adsorbate-free Rh(111), surface Rh atom (bonded to 9 Rh, and to Ti and Br of the adsorbate; level with the adsorbate-free surface's top heavy atom; one of 4 alike) beside intact adsorbed TiBr4, coverage 1.01 per nm² / PBEsol ΔSCF on r2SCAN+rVV10 geometries (remark: its lab check passed, but had no case like this; partly dissociated, with a bond stretched by over 18%) / Rh 3d5/2 BE (vs. E$_{F}$, one-point calibration to experiment): 307.15 eV / ΔBE(Rh 3d5/2) vs. the substrate peak: -0.07 eV